First-principles data

Calculations on ordered SrPb2Te0.5Se2.5 [C2/m] with HISS yield an electron band mass of 0.22 m_e.

Calculations on the (010) laurionite-type SrHOI surface (8.4 Å thick film) with PBEsol+D3(BJ) (remark: doubtful: it includes the strain energy of another functional's geometry) yield a surface formation energy of 0.7 J m-2.

With SevenNet-l3i5 (machine-learned potential), we obtain for Bi2Zn2Ca [P-3m1] a Voigt–Reuss–Hill shear modulus of 6.34 GPa, an aggregate Young's modulus Y (VRH) of 17.90 GPa, a c11 of 49.22 GPa, a c12 of 29.78 GPa, a c13 of 29.65 GPa and a c33 of 32.87 GPa.

With vdW-DF2, we obtain for the (11-20) surface of MgCuP [P63mc] (7.9 Å film) an IP of 4.7 eV.

Calculations on the (11-20) surface of NiAuSnSb [P3m1] (10.3 Å film) with HSE06 yield a workfunction of 4.6 eV.

Calculations on the (10-10) V2TiBaO8 surface [P-3m1] (4.8 Å thick film) with r2SCAN+D3(BJ) yield a computed VBM–CBM gap of 0.3 eV.

Calculations on the (001) Rb surface [I4/mmm] (10.7 Å thick film) with HISS (remark: doubtful: it includes the strain energy of another functional's geometry) yield a surface formation energy of 0.1 J m-2.

Calculations on ordered Mg0.4Zn0.6O [C2] with r²SCAN yield an orientationally averaged effective hole mass (harmonic average) of 1.034 m_e, a Voigt–Reuss–Hill shear modulus of 44.52 GPa, an aggregate Young's modulus Y (VRH) of 120.7 GPa, a Poisson's ratio (Hill) of 0.355, an isotropic aggregate V_P of 6.593 km s⁻¹ and a polycrystalline transverse sound velocity of 3.122 km s⁻¹.

Calculations on the (010) Bi2S2Se surface [Immm] (13.8 Å thick film) with HISS yield a computed direct band gap of 1.803 eV.

With rev-vdW-DF2, we obtain for the (110) SnOsNbLi surface [F-43m] (11.1 Å thick film) (remark: doubtful: it includes the strain energy of another functional's geometry) a surface formation energy of 2.0 J m-2.

Calculations on the (11-20) surface of CaPtP [P-6m2] (22.1 Å film) with r²SCAN yield a surface formation energy of 1.3 J m-2.

Calculations on the (101) surface of BaSr2Sc2O6 [I4/mmm] (4.0 Å film) with HSE06 yield an E_vac − E_CBM of 1.4 eV.

With LDA, we obtain for the (010) ordered In0.25Al0.75P0.75As0.25 surface [Cm] (7.9 Å thick film) an E_vac − E_CBM of 4.3 eV.

With HSE06, we obtain for the (110) surface of ZrNb4Mn5 [P4/mmm] (4.3 Å film) (remark: doubtful) a workfunction of 4.2 eV.

Calculations on Cu12AgNiGe2 [Imm2] with SevenNet-l3i5 (machine-learned potential) yield a formation energy per atom of 0.0 eV atom⁻¹.

With PBEsol, we obtain for Zn3SeTe2 [Cc] a frequency of the lowest Γ-point optical mode (negative values denote imaginary frequencies) of 44.30 cm⁻¹.

With TM, we obtain for the (11-20) surface of KTaO3 [R-3] (10.9 Å film) (remark: doubtful: it includes the strain energy of another functional's geometry) a surface formation energy of 0.7 J m-2.

With HSE06, we obtain for a neutral O vacancy (site 2 of 3) in KAl2NbO6 [C2/c] (40-atom cell) a computed largest gap near E_F of 3.049 eV and a computed ε(lowest unoccupied) − ε(highest occupied) of 2.674 eV.

With PBEsol, we obtain for ScRa2SbO6 [Fm-3m] a formation energy per atom of -2.7 eV atom⁻¹.

Calculations on a neutral vacant aluminum site in AlBP2 [Pmn21] (32-atom supercell, elemental reference states) with HSE06 (remark: doubtful: it includes the strain energy of another functional's geometry) yield a defect formation energy of 3.3 eV.

With PET-OMat-S (machine-learned potential), we obtain for the (110) Heusler SnNiRh2 surface (8.6 Å thick film) a surface formation energy of 1.4 J m-2.

Calculations on Pt5SnP [P4/mmm] with HSE06 yield a density of states N(E) averaged over approximately E_F ± 0.4 eV of 0.274 states/eV per atom.

Calculations on a tin atom occupying a gallium lattice site in AlGaPd [I4mm] (substitution level 1/9) with MVS yield a density of states N(E) averaged over approximately E_F ± 0.4 eV of 0.224 states/eV per atom.

With r²SCAN, we obtain for the (010) In3AuSr2 surface [Cm] (7.3 Å thick film) a surface formation energy of 0.8 J m-2.